{"formula": "perovskite-structured SrTiO₃", "case": "(001)-oriented film under 0% biaxial strain, space group Cc", "xc": "r2SCAN+rVV10", "remark": "not checked against measurements; its symmetry isn't settled", "strain-induced energy change ΔE from the zero-stress state [meV per formula unit]": 0.0, "⟨σ_∥⟩ (tension positive) [GPa]": 0.1}
{"formula": "perovskite SrTiO₃ with 1 Sr replaced by La and 1 Ti by Al in a supercell of 4 formula units", "case": "lowest-energy configuration found, (001) film under +2% biaxial strain, space group P1", "xc": "r2SCAN+rVV10", "remark": "not checked against measurements; for one orientation of the dopants", "strain-induced energy change ΔE from the zero-stress state [meV per formula unit]": 55.5, "⟨σ_∥⟩ (tension positive) [GPa]": 6.3}
{"formula": "rutile phase of TiO₂", "case": "(100) film at -0.5% biaxial strain, space group Pnnm", "xc": "PBEsol", "remark": "not checked against measurements; its symmetry isn't settled", "strain-induced energy change ΔE from the zero-stress state [meV per formula unit]": 1.6, "⟨σ_∥⟩ (tension positive) [GPa]": -1.5}
{"formula": "perovskite-structured SrHfO₃", "case": "coherent (001) layer, biaxial misfit strain u_m = +2%, Pnma phase", "xc": "r2SCAN+rVV10", "remark": "not checked against measurements", "strain-induced energy change ΔE from the zero-stress state [meV per formula unit]": 55.6, "⟨σ_∥⟩ (tension positive) [GPa]": 6.7}
{"formula": "MgO in the B1 (NaCl) phase", "case": "(001) film, -1% epitaxial strain, I4/mmm structure", "xc": "PBEsol", "remark": "not checked against measurements", "strain-induced energy change ΔE from the zero-stress state [meV per formula unit]": 4.1, "⟨σ_∥⟩ (tension positive) [GPa]": -3.6}
{"formula": "rutile TiO₂ with 1 Ti replaced by Sn in a supercell of 8 formula units", "case": "(001) film, +2% epitaxial strain, P1̄ structure", "xc": "LDA", "remark": "not checked against measurements", "strain-induced energy change ΔE from the zero-stress state [meV per formula unit]": 27.0, "⟨σ_∥⟩ (tension positive) [GPa]": 6.5}
{"formula": "rutile TiO2", "case": "(100) film strained 50% of the way to the lattice of WO2, space group Pnnm", "xc": "r2SCAN+rVV10", "remark": "not checked against measurements; its symmetry isn't settled", "strain-induced energy change ΔE from the zero-stress state [meV per formula unit]": 46.0, "⟨σ_∥⟩ (tension positive) [GPa]": -4.5, "in-plane epitaxial strain applied through basal lattice constant a (positive for tension) [%]": 3.31, "in-plane strain ε_c imposed through lattice constant c (tensile > 0) [%]": -3.03}
{"formula": "Ruddlesden-Popper Sr5Ti4O13", "case": "(001) film at +2% biaxial strain, space group Cmc21", "xc": "PBEsol", "remark": "not checked against measurements", "strain-induced energy change ΔE from the zero-stress state [meV per formula unit]": 143.0, "⟨σ_∥⟩ (tension positive) [GPa]": 3.9}
{"formula": "perovskite cell of 4 SrTiO₃ units with 1 of its titanium atoms replaced by zirconium", "case": "biaxially strained (111) film, ε = 0%, space group P1", "xc": "LDA", "remark": "not checked against measurements; for one orientation of the dopants", "strain-induced energy change ΔE from the zero-stress state [meV per formula unit]": 1.3, "⟨σ_∥⟩ (tension positive) [GPa]": 0.1}
{"formula": "RP-phase Ba₃Hf₂O₇", "case": "(001) film, 0% epitaxial strain, I4/mmm structure", "xc": "r2SCAN+rVV10", "remark": "not checked against measurements", "strain-induced energy change ΔE from the zero-stress state [meV per formula unit]": 0.1, "⟨σ_∥⟩ (tension positive) [GPa]": 0.0}
{"formula": "rutile TiO2", "case": "(110) film strained 25% of the way to the lattice of IrO2, space group P42/mnm", "xc": "r2SCAN+rVV10", "remark": "not checked against measurements; its symmetry isn't settled; one mode may be slightly unstable", "strain-induced energy change ΔE from the zero-stress state [meV per formula unit]": 12.2, "⟨σ_∥⟩ (tension positive) [GPa]": 3.4, "in-plane epitaxial strain applied through basal lattice constant a (positive for tension) [%]": -0.60, "in-plane strain ε_c imposed through lattice constant c (tensile > 0) [%]": 1.78}
{"formula": "perovskite CaZrO3", "case": "(110) film at -2% biaxial strain, space group Pnma", "xc": "PBEsol", "remark": "not checked against measurements", "strain-induced energy change ΔE from the zero-stress state [meV per formula unit]": 21.0, "⟨σ_∥⟩ (tension positive) [GPa]": -3.6}
{"formula": "Hf-substituted anatase TiO₂ (1 Hf on Ti sites per 8 formula units)", "case": "(001) film, -2% epitaxial strain, P4̄ structure", "xc": "r2SCAN+rVV10", "remark": "not checked against measurements", "strain-induced energy change ΔE from the zero-stress state [meV per formula unit]": 26.1, "⟨σ_∥⟩ (tension positive) [GPa]": -5.8}
{"formula": "rock-salt MgO supercell with 1 of its 16 Mg atoms replaced by Be", "case": "monoclinic Cm-phase film, (111) orientation, biaxial strain of +2%", "xc": "LDA", "remark": "not checked against measurements", "strain-induced energy change ΔE from the zero-stress state [meV per formula unit]": 16.5, "⟨σ_∥⟩ (tension positive) [GPa]": 7.1}
{"formula": "Ruddlesden-Popper Ba2TiO4", "case": "(001) film at -2% biaxial strain, space group I4/mmm", "xc": "r2SCAN+rVV10", "remark": "not checked against measurements", "strain-induced energy change ΔE from the zero-stress state [meV per formula unit]": 58.4, "⟨σ_∥⟩ (tension positive) [GPa]": -5.0}
{"formula": "TiO₂ in the anatase structure", "case": "(001) film coherently strained to CaRuO₃, space group I41/amd", "xc": "PBEsol", "remark": "not checked against measurements", "strain-induced energy change ΔE from the zero-stress state [meV per formula unit]": 6.3, "⟨σ_∥⟩ (tension positive) [GPa]": 2.9, "biaxial misfit strain (+ tensile, − compressive) [%]": 1.03}
{"formula": "perovskite LaAlO3", "case": "(001) film at -1% biaxial strain, space group I4/mcm", "xc": "r2SCAN+rVV10", "remark": "not checked against measurements", "strain-induced energy change ΔE from the zero-stress state [meV per formula unit]": 9.9, "⟨σ_∥⟩ (tension positive) [GPa]": -3.4}